Task: estimate the GW (G0W0 from r2SCAN) result for rhombohedral BiS2Tl (R-3m).
Answer: calculated VBM–CBM gap 0.93 eV
Experiment gives BiS2Tl (R-3m) a band gap of 0.4 eV.

Task: estimate the r2SCAN+rVV10 result for monoclinic La4N2S3 (C2/m).
Answer: principal EFG component V_zz at the N site -1.71 ×10²¹ V/m², η_Q(N) 0.25, magnitude of the N quadrupole coupling constant 0.844 MHz and highest N NQR frequency 0.686 MHz

Q: What does r2SCAN with spin–orbit coupling give for monoclinic Ag2CoCr2S6 (C2/m)?
A: The magneto-crystalline anisotropy energy density K_MCA is 0.15 MJ/m³, the magneto-crystalline anisotropy energy E_MCA is 0.097 meV per magnetic atom, the μ₀H_a is 1.3 T, the magnetic hardness parameter κ is 1.57, the theoretical (BH)_max is 15 kJ/m³ and the μ₀M_spin is 0.27 T.

Task: estimate the r2SCAN shifted to the HSE06 gap result for monoclinic GaGe2LaO7 (P21/c).
Answer: long-wavelength index of refraction 1.83, electronic dielectric constant 3.37, optical constant n at 589 nm 1.86, long-wavelength birefringence 0.053, Δn at 589 nm 0.055 and reciprocal dispersive power 47